CoAgPtNiAl4 (space group No. 47), (1+1) SL
functional: GGA-PBEsol
crystal density: 8.288 g/cm3
avg. NN distance r_NN: 2.520 Å
cell length a: 2.878 Å
unit-cell edge length b: 5.875 Å
unit-cell parameter c: 6.262 Å
average distance d_avg from Pt to the 14 nearest atoms: 2.807 Å

TaPdPtNi (space group No. 123), (2+2) SL
functional: r²SCAN
crystal density: 15.61 g/cm3
avg. NN distance r_NN: 2.711 Å
cell length a: 3.834 Å
unit-cell parameter c: 15.67 Å
average distance d_avg from Pt to the 12 nearest atoms: 2.730 Å
average distance d_avg from Pd to the 12 nearest atoms: 2.731 Å

CaMg2S3 (space group No. 164)
functional: SCAN
conduction-band effective mass: 0.49 m₀

TaNbB4 (space group No. 191), (1+1) SL
functional: r²SCAN
ΔE_f: -0.72 eV/atom

LaScPd2Ga2 (space group No. 164)
functional: PET-OMAD-S (machine-learned potential)
B_0: 90 GPa

NbS2H (space group No. 160)
functional: PBEsol+DMFT
maximum dynamically screened moment of a d shell in the paramagnetic state: 0.000 μ_B
instantaneous d-shell moment (maximum over sites): 1.643 μ_B

ZrHf2Se (space group No. 63)
functional: HSE
ΔE_f: -0.71 eV/atom

LuScSe4 (space group No. 129), (2+2) SL
functional: PET-OMat-S (machine-learned potential)
cell volume per atom: 21.3 Å^3/atom

MnIrPt2 (space group No. 123)
functional: r²SCAN
remark: not the ground state
net magnetization: 0.99 μ_B/atom

PtAuAg2 (space group P-3m1), 3 + 3 superlattice
functional: GGA-PBEsol
cell volume per atom: 16.2 Å^3/atom

ZrVPt4Ga2 (space group P-6m2), 1 + 1 superlattice
functional: GGA-PBEsol
B_0: 206 GPa

MnNiS2 (space group No. 115)
functional: DFT-LDA
spectral reflectance at 589 nm: 42.05 %
RI at 589 nm: 2.734
extinction coefficient κ (λ = 589 nm): 2.220
RI at 193 nm: 1.710
extinction coefficient κ (λ = 193 nm): 1.785

BaMgO4 (space group No. 5)
functional: TASK
conduction-band effective mass: 1.21 m₀

HfTiAg2 (space group No. 11), (2+2) SL
functional: r²SCAN
crystal density: 9.950 g/cm3
avg. NN distance r_NN: 2.887 Å
cell length a: 6.009 Å
unit-cell edge length b: 3.011 Å
unit-cell parameter c: 8.156 Å
∠(a, c) of the conventional cell: 90.14 deg

SnAsSe3, sheet
functional: r2SCAN+D3(BJ)
E_vac − E_F: 5.14 eV

In8BiSb (space group No. 164), (2+2) SL
functional: GGA-PBEsol
ΔE_f: 0.03 eV/atom

CaSb2O4 (space group C2/m)
functional: GGA-PBEsol
absorption edge at α = 10 μm⁻¹: 3.336 eV
spectral reflectance at 589 nm: 18.73 %
RI at 589 nm: 2.526
extinction coefficient κ (λ = 589 nm): 0.000
RI at 193 nm: 1.998
extinction coefficient κ (λ = 193 nm): 1.428

YPt2Ga2 (space group No. 129)
functional: SevenNet-0 (machine-learned potential)
B_0: 121 GPa

Hf3Sn (space group No. 223)
functional: HSE
cell volume per atom: 21.8 Å^3/atom

Po3Bi2, sheet
functional: HSE06+D3
conduction band minimum below the vacuum level: 4.36 eV

YLuAg2Te4 (space group No. 164), (1+1) SL
functional: SCAN
conduction-band effective mass: 0.55 m₀

SrNiPdGaSi (space group Pma2), 2 + 2 superlattice
functional: optB88-vdW
remark: doubtful: it includes the strain energy of another functional's geometry
ΔE_f: -0.63 eV/atom

Pt2Mg3Ag3 (space group No. 166), (1+1) SL
functional: GGA-PBEsol
spectral reflectance at 589 nm: 60.35 %
RI at 589 nm: 2.157
extinction coefficient κ (λ = 589 nm): 3.434
extinction coefficient κ (λ = 193 nm): 1.481

Co2AsTe2, sheet
functional: r2SCAN+D3(BJ)
cell length a: 3.589 Å
avg. NN distance r_NN: 2.451 Å
distance between the outermost atomic planes: 5.314 Å